Simulation summary

| compound | system | functional | remark | binding energy of the Ir 4f7/2 photoemission line (zero at the Fermi level, calibrated using one measured line) [eV] | binding energy offset of the iridium 4f7/2 photoemission peak from the substrate's own peak [eV] |
|---|---|---|---|---|---|
| p(2×2)-O/Ir(111) (0.25 ML, fcc hollow) | surface Ir atom (bonded to O and 9 Ir, and to Zr of the adsorbate; 1.2 Å below the adsorbate-free surface's top heavy atom) beside intact adsorbed ZrCl4, surface coverage 0.98 nm⁻² | RPBE ΔSCF on r2SCAN+rVV10 geometries | its lab check passed, but had no case like this | 60.66 | -0.15 |